Computed values

Compound	Space group	System	Theory	Result
gallium(II) selenide	-	sheet	PBE	electron affinity 3.98 eV
W3MoS6Se2	P3m1, #156	-	PBE+D3(BJ)	atomic volume 17.9 Å3/atom
SbFeO3	R3m	+3% uniaxial strain along [1-100]	LDA	magnetic moment 0.50 μB/atom
Pb2SbNbO6	Amm2, #38	-	PBE0	calculated smallest valence-to-conduction band gap at the same k-point 3.788 eV
BaMg2P2	P-3m1, #164	-	PBEsol	heat of formation -0.96 eV/atom
NiCoB2	Pmn21, #31	-	PBEsol	density of electronic states g(E) within roughly 0.2 eV on either side of the Fermi level 0.470 states/eV per atom
Fe5Co2Pt2Ni	P4/mmm	-	WC	density of electronic states g(E) within roughly 0.2 eV on either side of the Fermi level 0.808 states/eV per atom; spin polarization around the Fermi energy -50.85 %; largest atomic spin magnetic moment 2.705 μB
PdAu7	Cmmm, #65	uniaxial [100] strain of -1%	PET-OMAD-S (machine-learned potential)	atomic volume 16.6 Å3/atom
SnSi3O8	P2/m	-1.5% uniaxial strain along [001]	HSE06@PBE	calculated smallest valence-to-conduction band gap at the same k-point 5.093 eV
ZrTiS2Se2	P3m1, #156	biaxially strained by -4.5% in the (0001) plane, cell otherwise fixed	PBE+D3(BJ)-ATM	strain energy per atom 40.59 meV per atom; direction-averaged in-plane stress σip (positive for tension) -7.388 GPa
Zr6TiGeO16	C2	-3.6% biaxial strain in the (001) plane	SevenNet-l3i5+D3(BJ) (machine-learned potential)	atomic volume 11.0 Å3/atom
Mo2CoS4	C2/m, #12	(010) biaxial strain, ε = -1.5%	PBE	maximum first-shell Mo–neighbour separation r_max 2.942 Å; ε⊥ (normal to the (010) plane) 1.009 %